Simulation summary

* GeSe2 (amorphous), one NH3 molecule, diffusion bottleneck in a single cell, its center 2.26 Å from the closest atom of the guest-free glass, closest contact d(H–Se) = 2.66 Å: r2SCAN+rVV10 (remark: not checked against measurements; a learned potential made the glass; one of the path's saddles is unconfirmed, so the barrier may be too low; a lower path may be missing) overall permeation barrier along the optimal minimum-energy path (MEP) through the glass, referenced to the isolated gas species 0.30 eV, E_TS − E_min for diffusion (TS: highest point of the easiest path through the glass, min: lowest-energy site) 1.11 eV, ZPE correction to the permeation barrier 0.07 eV
* a shorted capacitor of wurtzite AlN (0001) between Ru(0001) electrodes, 8 cation planes thick, hcp Ru strained to fit the film, abrupt single-domain model, with 1/3 N removed for each outermost cation at its top interface: r2SCAN+rVV10 (remark: not checked against measurements) change in mean electron barrier of both interfaces on polarization reversal (P_up − P_down) -1.09 eV, energy asymmetry between the polar states, E(P_up) − E(P_down) 0.30 J/m2, top-electrode voltage that equalises the energies of the two polarisation states (to first order) -0.11 V
* H interstitial in amorphous In-La-O (In:La = 5:1), site average: HISS + transition-state theory with r2SCAN prefactors (remark: a learned potential made the glass; not checked against measurements) log10(k/s⁻¹) for the lowest-barrier proton transfer between O atoms at 100 °C, q = +1 4.2, log10(k/s⁻¹) for the lowest-barrier proton transfer between O atoms at 250 °C, q = +1 6.7, log10(k/s⁻¹) for the lowest-barrier proton transfer between O atoms at 400 °C, q = +1 8.1
* diamond cubic Si [Fd-3m], Bi on Si's site next to Sb on Si's site, net spin 1 μB at charge +1 and 0 μB at charge 0: r2SCAN (remark: it has rearranged away from the named sites; the pair isn't bound at some charges; one vibration describes it poorly; from an extrapolated curve; such barriers missed their lab check, and real ones can be far lower) classical electron-capture energy barrier from the crossing of the configuration-coordinate curves, initial charge +1 0.00 eV, classical hole capture barrier at charge 0 from the configuration coordinate diagram 0.13 eV
* amorphous indium-gallium oxide (1:2 In:Ga), Ga atom (bonded to 4 O at 1.83 to 1.92 Å), sample 4, generated by quenching, no defect introduced: HSE06 on r2SCAN geometries (remark: such values missed their lab check; a learned potential made the glass) ⁷¹Ga QCC (C_Q) -18.6 MHz
* c-HfO2 (111) slab in vacuum (Fm-3m, 5 cation layers), O → NH substitution, 2 per 44 Å² on each side: r2SCAN on r2SCAN+rVV10 geometries (remark: not checked against measurements; the film left that phase as it relaxed, and what it became depends on the search; the bare film was held to its symmetry) energy of reaction of the bare film with NH3 to release H2O, per O replaced by NH (exothermic if negative) 0.818 eV
* amorphous Si40O70 cell representing SiOₓ at x = 1.75, reaction Si-O + HCl → Si-Cl + H-O of one molecule with one Si-O bond, scission of a representative 1.63 Å bond, with 4 O around the attacked silicon and 2 Si subtending 137° at the leaving oxygen: r2SCAN+rVV10 (remark: the glass is a bond-switching model) change in zero-point energy on forming the prereaction complex from the gas-phase molecule and the empty glass 0.05 eV, ZPE correction to the reaction energy (from the gas-phase molecule and pristine glass) 0.15 eV
* reaction of RhH2F4 with H2 to form RhH3F3 and HF in the gas phase: ωB97M-V//ωB97X-D3(BJ) (remark: this method missed its lab check on transition metals' reaction enthalpies; a species has a lower, rearranged form; a species is a high-lying quartet, not what would really form) ΔH_r(T = 298 K) -157.7 kJ/mol, Gibbs free energy change for the reaction at 100 °C and 1 bar -168.3 kJ/mol, Gibbs free energy change for the reaction at 200 °C and 1 bar -170.6 kJ/mol, Gibbs free energy change for the reaction at 300 °C and 1 bar -172.7 kJ/mol, Gibbs free energy change for the reaction at 400 °C and 1 bar -174.5 kJ/mol
* amorphous In-Ga-Zn oxide (In:Ga:Zn = 1:3:6), Ga atom (bonded to 4 O; 3.74 Å from the defect) at an O vacancy (charge +2; the missing O was bonded to 2 Ga and 1 Zn; nearest metals Ga at 2.0 Å, Zn at 2.5 Å, Zn at 3.1 Å, Ga at 3.2 Å and Zn at 3.4 Å): HSE06 on r2SCAN geometries (remark: such values missed their lab check; a learned potential made the glass; includes a lasting rearrangement of the glass) ⁷¹Ga QCC (C_Q) -14.1 MHz
* diamond(100)-(2×1), with one H on each dimer atom, after replacing 15.8 H per nm² by Br, in-plane supercell area: 1.01 nm2: r2SCAN+rVV10 (remark: a rebuilt layer, which a real surface needn't reach) number of broken back bonds per cell 20
* hafnium metal [P63/mmc], Fe_i diffusion: PBEsol on r2SCAN geometries (remark: not checked against measurements; activation energies built on it missed their lab check) migration energy along [001] 0.16 eV, activation energy for migration in three dimensions 0.37 eV
* amorphous phase of In-Ga-Zn-O with 1:4:1 cation stoichiometry, In atom (bonded to 5 O; 2.91 Å from the defect) at interstitial H (charge -1; as a hydroxyl; nearest metals Ga at 2.5 Å, Ga at 2.5 Å, Ga at 2.7 Å, Ga at 2.9 Å and Zn at 2.9 Å): HSE06 on r2SCAN geometries (remark: such values missed their lab check, which had only other elements; a learned potential made the glass; metals trap two of the electrons, and in HSE06 such forms are almost never as stable as charge +1; includes a lasting rearrangement of the glass) ¹¹⁵In C_Q -252 MHz
* germanium vacancy close to the interface between SiO2 and Si0.5Ge0.5(001) strained to the Si lattice constant, at a depth of 2.0 Å in the Si0.5Ge0.5 from interface 2, with 1 Ge + 3 Si as nearest neighbors: HSE06 (remark: one site in one model; the defect moves or rebonds away from this site) net magnetic moment (spin only) in charge state +2 0.00 Bohr magnetons, d_min(Si-Ge) across the vacancy, q = +2 2.35 angstrom
* HfS2 (P-3m1) with Cl on 5.56% of the S sites (1.7×10²¹ cm⁻³), bulk layered crystal, periodic array of neutral dopants, at the undoped r2SCAN+rVV10 lattice, no spin-orbit coupling: r2SCAN on r2SCAN+rVV10 geometries (remark: the same calculation in HSE06 missed its lab check) optical effective mass of the undoped host in the rigid-band approximation at the same electron concentration 0.721 m_e, unscreened plasma energy of the undoped host in the rigid-band approximation at the same electron concentration 1.78 eV
* amorphous gallium-zinc oxide (5:1 Ga:Zn), Ga atom (bonded to 4 O; 3.77 Å from the defect) at an O vacancy with one H 3.9 Å away (charge -1; as H on metal; the missing O was bonded to 2 Ga and 2 Zn; the metals nearest to the vacant site are Ga at 1.4 Å, Ga at 1.7 Å, Ga at 2.1 Å, Ga at 3.0 Å and Ga at 3.6 Å): HSE06 on r2SCAN geometries (remark: such values missed their lab check; a learned potential made the glass; metals trap two of the electrons) ⁷¹Ga QCC (C_Q) 15.2 MHz
* amorphous In-Ga oxide (In:Ga = 1:5), In atom (bonded to 5 O; 3.54 Å from the defect) at interstitial H (charge -1; as a hydroxyl; nearest metals Ga at 2.3 Å, Ga at 2.7 Å, Ga at 2.7 Å, Ga at 2.7 Å and In at 2.8 Å): HSE06 on r2SCAN geometries (remark: such values missed their lab check, which had only other elements; a learned potential made the glass; metals trap two of the electrons, and in HSE06 such forms are almost never as stable as charge +1; includes a lasting rearrangement of the glass) ¹¹⁵In C_Q -215 MHz
* HfSiO4 [I41/amd], vacancy of Si, charge +2, spin 2, about Cs symmetry, nucleus: O with 2 Hf at 2.08 to 2.13 Å and 1 O at 2.20 Å, with the most spin: PBEsol on HSE06 geometries (remark: a lower, rearranged state exists; the state is in doubt) isotropic hyperfine interaction with the oxygen-17 nucleus -8.63 MHz, uniaxial hyperfine constant b of the oxygen-17 nucleus (A∥ = a + 2b) -26.8 MHz, nuclear quadrupole coupling constant of ¹⁷O -11.9 MHz, net spin within the atom's Voronoi cell 0.806 electrons
* Si on Ga's site with added H near the interface of pseudomorphic Al0.25Ga0.75N on GaN(0001), 4.2 Å into the Al0.25Ga0.75N from interface 1, the Ga face, (0001), of GaN against Al0.25Ga0.75N: r2SCAN (remark: one site in one model; shallow levels aren't counted; the passivant doesn't stay bonded at the defect; its depth differs with its charge) energetically favoured charge state with E_F at the top of the GaN valence band 2 e, favored charge state under n-type-limit conditions, E_F = E_C of GaN 0.00 e
* N interstitial in a TiN(001)/amorphous Ta2O5/TiN(001) stack containing 5.2 additional O per nm², 0.8 Å from the terminating plane of the electrode at interface 1, density per area 8.6×10¹³ cm⁻²: PBEsol (remark: one site in one model; another form of the defect shifts it differently; only its sign was checked against measurements) electron barrier shift (positive for an increase in effective work function) 0.02 eV
* wurtzite AlN with Si on 4.17% of the cation sites and C on 4.17% of the anion sites, stress-free, one quasi-random Al46Si2C2N46 cell, uniform polarization reversal through the layered hexagonal structure: HSE06 on r2SCAN+rVV10 geometries calculated energy gap (at the transition state) 4.5 eV
* amorphous indium-zinc oxide (1:5 In:Zn), Zn atom (bonded to 4 O; 3.21 Å from the defect) at an O vacancy (charge 0; the missing O was bonded to 2 In and 2 Zn; nearest metals In at 1.7 Å, Zn at 1.9 Å, Zn at 2.1 Å, In at 2.9 Å and Zn at 3.2 Å): LAK on r2SCAN geometries (remark: such values missed their lab check; a learned potential made the glass; it may ionize in a larger cell) ⁶⁷Zn quadrupolar coupling constant C_Q 16.6 MHz
* wurtzite aluminium nitride [P63mc], complex of Ge replacing Al and Zr replacing Al, charge +1, spin 1/2, about Cs symmetry, nucleus: Al with 4 N at 1.85 to 1.90 Å, 3.2 Å from the atom with the most spin, mean of 2 alike: PBEsol on HSE06 geometries (remark: this charge is never the stable one; the isotropic part lacks core polarization) ²⁷Al Fermi contact coupling A_iso 9.60 MHz, ²⁷Al dipolar hyperfine coupling b (A_∥ = a_iso + 2b) 0.98 MHz
* hexagonal wurtzite Al0.67Sc0.33N(0001) slab between the Ti-terminated (111) surfaces of two TiN electrodes shorted together, 8 cation planes thick, ordered alloy with zigzag chains of the rarer cation, rock-salt TiN strained to fit the film, abrupt single-domain model, polarized from bottom to top, with one N moved from the film's outermost layer into the electrode at the bottom interface, one per 55 Å², neutral cell: r2SCAN+rVV10 (remark: not checked against measurements; the electrode is strained by up to 5.6%) net energy of relocating that N atom into the electrode 8.64 eV, Bader electron transfer from the defect to the bottom electrode atoms -0.36, net electrons gained by the top electrode's host atoms from the defect (QTAIM) -0.54, Bader charge, displaced N atom -0.97 e, distance of the displaced N past the first metallic plane of the electrode 3.18 angstrom
* zirconium(IV) silicate [I41/amd], complex of P replacing Si and a H interstitial, charge -2, atom: O with 2 Zr at 1.93 to 2.04 Å, 2.1 Å from the defect: PBEsol ΔSCF on r2SCAN geometries (remark: such values missed their lab check) ΔE_B(O 1s) relative to the perfect crystal -2.52 eV
* amorphous Ga-Zn oxide (Ga:Zn = 2:1), Zn atom (with a share of the trapped electrons; neighbours O at 2.06, 2.09 and 2.10 Å; nearest metal Ga at 2.41 Å; 1.31 Å from the defect) at an O vacancy (charge 0; the missing O was bonded to 2 Ga and 1 Zn; nearest metals Zn at 1.3 Å, Ga at 1.6 Å, Ga at 2.8 Å, Ga at 3.2 Å and Ga at 3.5 Å): HSE06 on r2SCAN geometries (remark: such values missed their lab check; a learned potential made the glass; includes a lasting rearrangement of the glass) ⁶⁷Zn quadrupolar coupling constant C_Q -19.4 MHz, EFG asymmetry parameter η 0.36
* am-Al2O3 with a surface F concentration of 7.2 at./nm², C atom (bonded to 2 C and F; one of 2 alike) of intact adsorbed hexafluorobutadiene, surface coverage 0.90 nm⁻²: HSE06 ΔSCF on r2SCAN+rVV10 geometries (remark: its lab check passed, but had no case like this; one small patch, and a learned potential made the glass; the surface is metastable, as it has a lower form) E_B(C 1s) (adsorbate-free surface E_vac = 0, calibrated to one experimental line) 294.49 eV
* O vacancy near the interface of ZrO2/SiO2 on the (001) surface of Si, 0.8 Å on the a-SiO2 side of interface 3, the second one between SiO2 and ZrO2, at a site bonded to 1 Si + 2 Zr: HSE06 (remark: one site in one model; a nearby site is lower; a lower state of another sort isn't counted; not converged with the cell's size; this method missed its lab check; includes rebonding) ΔQ (+2/0) 10.7 amu^½ Å
* β-gallium sesquioxide [C2/m], W replacing Ga, Ga(oct) site, q = +2, 1 unpaired electron: HSE06 shortest W–O interatomic distance 1.91 angstrom, k_stretch(W–O) for the nearest O 12.3 eV/Å², interatomic distance r(W–O) to the 2nd through 3rd closest O atoms 1.93 angstrom, k_stretch(W–O) for the 2nd–3rd closest O atoms to W 14.8 eV/Å², W–O distance (4th nearest O atom) 1.94 angstrom, spring constant along the line from tungsten to the 4th closest oxygen atom 10.4 eV/Å²
* carbon-bridged OSG (SiCOH) with bridging CH2:O = 1:3 (model Si32C16O48H32), reaction Si-C + HBr → Si-Br + H-C of one molecule with one Si-C bond, initial state with the molecule beside one typical 1.85 Å bond, which joins the target Si (neighbors: 2 O, 2 C) to the leaving C (neighbors: 2 H, 2 Si, angles to this bond 109°, 109° and 110°): r2SCAN+rVV10 (remark: the glass is a bond-switching model) Si–C distance for the scissile bond (attacked to departing atom) 1.85 angstrom, distance between the attacked Si and the Br of the molecule 3.68 angstrom, d(Br_molecule–H_transferred) 1.43 angstrom, C(leaving)–H(transferred) distance 2.66 angstrom
* bixbyite diindium trioxide, complex of Ti replacing In and the In vacancy, In sites with 6 O ligands, mean bond length 2.18 Å, and 6 O ligands, mean bond length 2.19 Å, net spin moment 1 μB when the charge is -1 and 0 μB when it is -2, metastable geometry at charge -1: r2SCAN + one-dimensional multiphonon theory with HSE06 coupling (remark: one charge is never the lowest (negative U); the host also self-traps holes; from an extrapolated curve; near or past the s-wave limit, so it only shows fast capture; such values missed their lab check badly, and real capture can be far faster) direct multiphonon hole capture cross-section at 300 K, charge state -2 1.7e-14 cm²
* gaseous ZnH(hmds), name: (bis(trimethylsilyl)amido)hydridozinc: G0W0@ωB97X-D3(BJ)//ωB97X-D3(BJ) (remark: not checked against measurements) electron binding energy of occupied level 20, numbered downward from the highest with degenerate levels taken together 22.5 eV, electron binding energy of occupied level 21, numbered downward from the highest with degenerate levels taken together 22.8 eV, electron binding energy of occupied level 22, numbered downward from the highest with degenerate levels taken together 24.6 eV
* β-Si3N4(0001) with 6.0 NH2 and 6.0 NH per nm², band of the wag of CH2 bonded to two C (mixed with the bend of CH bonded to two C and Ru; C-C stretch of CH bonded to two C and Ru; one mode per cell) at the reacting site after the step N-H* + Ru(EtCp)(dmpd) → N-Ru(EtCp)* + Hdmpd (dmpd = 2,4-dimethylpentadienyl), 1.5 nm² cell: rev-vdW-DF2 (remark: not checked against measurements; the product may have lower forms) infrared band strength per cell for out-of-plane polarisation 4.5 km/mol